Within DFT-PBEsol, In diffusion along the Σ7 (21-30)[0001] symmetric tilt grain boundary in hcp Ru (remark: the same calculation in r2SCAN missed its lab check) is found to have a relative energy of substitutional In, referenced to the most stable In state there of 0.00 eV, an energy difference between the substitutional In–vacancy pair on Ru sites and the most stable state of In there of 0.99 eV and a relative energy of the In interstitial or interstitialcy, referenced to the most stable In state there of 1.14 eV.